Calculated properties

SCAN predicts that orthorhombic AlBTa (space group Cmcm) has a density of electronic states g(E) within roughly 0.4 eV on either side of the Fermi level of 0.332 states/eV per atom.
HISS gives cubic Ru2SnZr (space group Fm-3m) (remark: doubtful) a theoretical minimum vertical band gap of 0.911 eV.
SevenNet-l3i5 (machine-learned potential) gives cubic AlNbO6Pb2 (space group Fm-3m) (remark: without LO-TO splitting) a highest optical phonon frequency at Γ of 782 cm⁻¹.
DFT (PBEsol) gives orthorhombic GaNb6Ti (space group Amm2) a K_0 of 166 GPa.